formula; system; theory; remark; result
gaseous WCl5; name: tungsten pentachloride; G0W0@ωB97X-D3(BJ)//ωB97X-D3(BJ); not checked against measurements; "negative of the energy of occupied level 13 relative to vacuum, counted from the highest, degenerate levels grouped 24.8 eV; negative of the energy of occupied level 14 relative to vacuum, counted from the highest, degenerate levels grouped 25.6 eV; negative of the energy of occupied level 15 relative to vacuum, counted from the highest, degenerate levels grouped 26.3 eV"
gaseous OsCp2; name: bis(cyclopentadienyl)osmium; G0W0@ωB97X-D3(BJ)//ωB97X-D3(BJ); not checked against measurements; "negative of the energy of occupied level 13 relative to vacuum, counted from the highest, degenerate levels grouped 26.6 eV; negative of the energy of occupied level 14 relative to vacuum, counted from the highest, degenerate levels grouped 27.3 eV"
gaseous Cu(nacnac)(PH3); name: (N,N'-dimethyl-2,4-pentanediiminato)(phosphine)copper; G0W0@ωB97X-D3(BJ)//ωB97X-D3(BJ); not checked against measurements; "negative of the energy of occupied level 13 relative to vacuum, counted from the highest, degenerate levels grouped 12.4 eV; negative of the energy of occupied level 14 relative to vacuum, counted from the highest, degenerate levels grouped 13.5 eV; negative of the energy of occupied level 15 relative to vacuum, counted from the highest, degenerate levels grouped 13.7 eV; negative of the energy of occupied level 16 relative to vacuum, counted from the highest, degenerate levels grouped 14.0 eV; negative of the energy of occupied level 17 relative to vacuum, counted from the highest, degenerate levels grouped 14.2 eV; negative of the energy of occupied level 18 relative to vacuum, counted from the highest, degenerate levels grouped 14.3 eV"
gaseous Nb(NMe2)3; name: tris(dimethylamido)niobium; G0W0@ωB97X-D3(BJ)//ωB97X-D3(BJ); not checked against measurements; "negative of the energy of occupied level 13 relative to vacuum, counted from the highest, degenerate levels grouped 15.1 eV; negative of the energy of occupied level 14 relative to vacuum, counted from the highest, degenerate levels grouped 15.3 eV; negative of the energy of occupied level 15 relative to vacuum, counted from the highest, degenerate levels grouped 15.8 eV; negative of the energy of occupied level 16 relative to vacuum, counted from the highest, degenerate levels grouped 19.6 eV; negative of the energy of occupied level 17 relative to vacuum, counted from the highest, degenerate levels grouped 22.6 eV; negative of the energy of occupied level 18 relative to vacuum, counted from the highest, degenerate levels grouped 26.8 eV"
gaseous RuCpH; name: (cyclopentadienyl)hydridoruthenium; G0W0@ωB97X-D3(BJ)//ωB97X-D3(BJ); not checked against measurements; negative of the energy of occupied level 13 relative to vacuum, counted from the highest, degenerate levels grouped 27.3 eV
gaseous GeCl2(NEtMe); name: dichloro(ethylmethylamido)germanium; G0W0@ωB97X-D3(BJ)//ωB97X-D3(BJ); not checked against measurements; "negative of the energy of occupied level 13 relative to vacuum, counted from the highest, degenerate levels grouped 13.6 eV; negative of the energy of occupied level 14 relative to vacuum, counted from the highest, degenerate levels grouped 14.4 eV; negative of the energy of occupied level 15 relative to vacuum, counted from the highest, degenerate levels grouped 15.5 eV; negative of the energy of occupied level 16 relative to vacuum, counted from the highest, degenerate levels grouped 15.9 eV; negative of the energy of occupied level 17 relative to vacuum, counted from the highest, degenerate levels grouped 16.3 eV; negative of the energy of occupied level 18 relative to vacuum, counted from the highest, degenerate levels grouped 17.8 eV"
gaseous Al(SiMe3)Cl; name: chloro(trimethylsilyl)aluminium; G0W0@ωB97X-D3(BJ)//ωB97X-D3(BJ); not checked against measurements; "negative of the energy of occupied level 13 relative to vacuum, counted from the highest, degenerate levels grouped 22.2 eV; negative of the energy of occupied level 14 relative to vacuum, counted from the highest, degenerate levels grouped 23.1 eV; negative of the energy of occupied level 15 relative to vacuum, counted from the highest, degenerate levels grouped 24.3 eV"
gaseous Ru(NMe2)3; name: tris(dimethylamido)ruthenium; G0W0@ωB97X-D3(BJ)//ωB97X-D3(BJ); not checked against measurements; "negative of the energy of occupied level 13 relative to vacuum, counted from the highest, degenerate levels grouped 15.4 eV; negative of the energy of occupied level 14 relative to vacuum, counted from the highest, degenerate levels grouped 19.6 eV; negative of the energy of occupied level 15 relative to vacuum, counted from the highest, degenerate levels grouped 22.5 eV; negative of the energy of occupied level 16 relative to vacuum, counted from the highest, degenerate levels grouped 26.8 eV"
gaseous WO2Cl; name: chlorodioxotungsten; G0W0@ωB97X-D3(BJ)//ωB97X-D3(BJ); not checked against measurements; "negative of the energy of occupied level 13 relative to vacuum, counted from the highest, degenerate levels grouped 25.7 eV; negative of the energy of occupied level 14 relative to vacuum, counted from the highest, degenerate levels grouped 28.6 eV; negative of the energy of occupied level 15 relative to vacuum, counted from the highest, degenerate levels grouped 29.1 eV"
gaseous Mo(NtBu)2; name: bis(tert-butylimido)molybdenum; G0W0@ωB97X-D3(BJ)//ωB97X-D3(BJ); "not checked against measurements; a ground state's spin is unsure"; "negative of the energy of occupied level 13 relative to vacuum, counted from the highest, degenerate levels grouped 13.7 eV; negative of the energy of occupied level 14 relative to vacuum, counted from the highest, degenerate levels grouped 14.9 eV; negative of the energy of occupied level 15 relative to vacuum, counted from the highest, degenerate levels grouped 15.1 eV; negative of the energy of occupied level 16 relative to vacuum, counted from the highest, degenerate levels grouped 15.3 eV; negative of the energy of occupied level 17 relative to vacuum, counted from the highest, degenerate levels grouped 17.4 eV; negative of the energy of occupied level 18 relative to vacuum, counted from the highest, degenerate levels grouped 22.1 eV"
gaseous CClI2; name: chlorodiiodomethyl radical; G0W0@ωB97X-D3(BJ)//ωB97X-D3(BJ); not checked against measurements; "negative of the energy of occupied level 13 relative to vacuum, counted from the highest, degenerate levels grouped 15.0 eV; negative of the energy of occupied level 14 relative to vacuum, counted from the highest, degenerate levels grouped 18.2 eV; negative of the energy of occupied level 15 relative to vacuum, counted from the highest, degenerate levels grouped 18.8 eV; negative of the energy of occupied level 16 relative to vacuum, counted from the highest, degenerate levels grouped 21.9 eV; negative of the energy of occupied level 17 relative to vacuum, counted from the highest, degenerate levels grouped 23.3 eV; negative of the energy of occupied level 18 relative to vacuum, counted from the highest, degenerate levels grouped 27.3 eV"
gaseous WOCl; name: chlorooxotungsten; G0W0@ωB97X-D3(BJ)//ωB97X-D3(BJ); not checked against measurements; negative of the energy of occupied level 13 relative to vacuum, counted from the highest, degenerate levels grouped 28.6 eV